Calculated properties

- Fe1 S2 Te2 V1 (Cm), two-dimensional crystal, 2 layers: vdW-DF-C09 magnetic moment per atom 0.15 Bohr magnetons per atom